Simulation summary

With DFT-PBEsol, we obtain for the (001) surface of rock-salt ZrN (space group Fm-3m) (13.8 Å film) a D(E) averaged from about 0.2 eV below to about 0.2 eV above E_F of 0.292 states/eV per atom. Calculations on a sheet of WSSe (space group Cm) (1 layer) with MACE-MPA-0+D3(BJ) (machine-learned potential) yield a heat of formation of -0.66 eV atom⁻¹. Calculations on Ag2As2S3Te2Se (space group Cm) with DFT-r2SCAN (remark: doubtful: it includes the strain energy of another functional's geometry) yield an E_mix (ref. Ag2As2S3Te3 and Ag2As2S3Se3, both Cm) of 5.606 meV atom⁻¹. Calculations on the (010) surface of PtCu2 (space group P21/m) (4.1 Å film) with DFT-PBEsol yield a calculated bandgap energy of 0.00 eV. Calculations on orthorhombic lanthanum yttrium niobium oxide La2YNbO7 (space group Ama2) with DFT-PBE (remark: doubtful: it includes the strain energy of another functional's geometry) yield an E_mix (ref. La3NbO7 and Y3NbO7, both Cmcm) of -13.25 meV atom⁻¹. With PET-OMat-S (machine-learned potential), we obtain for orthorhombic Co2NiPt2CuAl6 (space group Pmm2) a heat of formation of -0.66 eV atom⁻¹. Calculations on the (100) surface of Al3In (space group I4/mmm) (4.2 Å film) with DFT-PBEsol yield a calculated bandgap energy of 0.00 eV. As measured, In2O3 (Ia-3) has an electron affinity of 4.5 eV. Calculations on a (0001)-oriented surface of corundum-type In2O3 (film thickness 7.4 Å) with DFT-PBE yield a conduction band minimum below the vacuum level of 5.07 eV. Calculations on a (10-10)-oriented surface of hexagonal intermetallic LiBaBi (space group P-62m) (film thickness 7.3 Å) with HSE06@PBE yield a conduction band minimum below the vacuum level of 2.19 eV. With AM05, we obtain for the As_{S} defect (next to 1 Cu) in monoclinic SrCuOS (space group Pm) (1/8 substitution) (remark: doubtful: it includes the strain energy of another functional's geometry) a substitution energy of 0.93 eV. Calculations on Cu3In2AlO6 (space group C2/m) with DFT-PBEsol (remark: without LO-TO splitting) yield a highest Γ-point phonon frequency of 726 cm⁻¹. With r²SCAN+D3(BJ)-ATM, we obtain for the (10-10) surface of wurtzite InN (space group P63mc) (6.1 Å film) an ionization potential (IP) of 5.25 eV. With DFT-PBE, we obtain for a (11-20)-oriented surface of EuGe2-type CaSi2 (space group P-3m1) (film thickness 7.8 Å) a D(E) averaged from about 0.2 eV below to about 0.2 eV above E_F of 0.377 states/eV per atom. With DFT-PBE, we obtain for a neutral Te interstitial in Nb5Te4 (space group I4/m) (27-atom cell) a D(E) averaged from about 0.4 eV below to about 0.4 eV above E_F of 0.619 states/eV per atom. Calculations on the Pb_{Li} defect in tetragonal LiOH (space group P4/nmm) (-1% biaxial strain in the (001) plane, 1/8 doping) with PBE+D3(BJ) yield a maximum spin magnetic moment on a single atom of 0.195 Bohr magnetons. Calculations on C substituting for N in rock-salt HfN (space group Fm-3m) (1 in 27) with DFT-PBE yield a lattice constant a of 4.539 Å, an average distance from the dopant site to its 6 nearest neighbors of 2.250 Å and a relative change in volume per atom of 0.312 %. With r²SCAN+rVV10, we obtain for monoclinic ordered NiGe0.5Si0.5 (space group P2_1) a D(E) averaged from about 0.2 eV below to about 0.2 eV above E_F of 0.333 states/eV per atom. With PW91, we obtain for beta-MnO2 (remark: not the ground state) a net spin moment of 1.00 μ_B/atom. In the lab, bulk AgGaS2 (chalcopyrite, I-42d) shows a band gap of 2.69 eV (300 K, direct). With HSE06@PBE, we obtain for a (110)-oriented surface of chalcopyrite AgGaS2 (space group I-42d) (film thickness 5.9 Å) a calculated minimum direct energy gap of 2.694 eV. Calculations on the (010) surface of TaWO4 (space group Cmmm) (3.6 Å film) with DFT (LDA) yield a vacuum work function of 5.40 eV. With DFT-PBEsol, we obtain for GaAl2As3 (space group Cm) a calculated width of the largest electronic gap close to E_F of 1.333 eV and a calculated occupied-unoccupied gap of 1.333 eV. Calculations on trigonal Ga2AlPAs2 (space group P3m1) with PBE+D3(BJ) yield an electron band mass of 0.08 mₑ. Calculations on orthorhombic platinum copper oxide PtCuO2 (space group Pmna) with DFT-PBEsol (remark: doubtful) yield a heat of formation of -0.55 eV atom⁻¹. With DFT-PBE, we obtain for SiC (space group C2) a D(E) averaged from about 0.4 eV below to about 0.4 eV above E_F of 0.193 states/eV per atom. With DFT-PBEsol, we obtain for a (010)-oriented surface of orthorhombic vanadium manganese aluminum boride VMnAlB2 (space group Amm2) (film thickness 5.8 Å) (remark: doubtful) a vacuum work function of 4.48 eV. Calculations on monoclinic Ge2SnN4 (space group Pm) with PBE+D3(BJ) (remark: doubtful) yield a directionally averaged hole effective mass (harmonic mean) of 3.200 mₑ. With r²SCAN+D3(BJ), we obtain for Li3Mg5 (space group Im-3m) an incompressibility of 32 GPa. With DFT-r2SCAN, we obtain for trigonal Pt3S2Se4 (space group P3m1) a D(E) averaged from about 0.4 eV below to about 0.4 eV above E_F of 0.176 states/eV per atom. With DFT (LDA), we obtain for the V_{Ge}× defect in monoclinic GeSi2N4 (space group Cc) (calculated in a cell of 28 atoms) a net μ_spin per cell of 4.001 Bohr magnetons and a maximum spin magnetic moment on a single atom of 0.470 Bohr magnetons. Calculations on monoclinic Al2GeSiO7 (space group Cm) with HSE06@PBE yield a calculated minimum direct energy gap of 5.572 eV. With r²SCAN+rVV10, we obtain for C substituting for N (site 1 of 2) in BN (space group P-6m2) (5.56% C) a lattice constant a of 2.512 Å, a cell parameter along the c axis of 6.497 Å, an average distance from the dopant site to its 3 nearest neighbors of 1.503 Å and a relative change in volume per atom of 0.754 %. Calculations on the (100) surface of PtCdPb (space group P4/nmm) (9.5 Å film) with DFT-PBE yield an E_surf of 0.53 J/m2.